Task: estimate the r2SCAN+rVV10 result for RbNa₂Au₃As₂ (#166).
Answer: theoretical derivative of the smallest direct gap with respect to ln V 4.83 eV and B 36.2 GPa